Formula; Space group; System; Theory; Surface energy [J/m²]
(001)-oriented tetragonal SnHf2 surface; I4/mmm; 9.6 Å thick film; r2SCAN; 2.81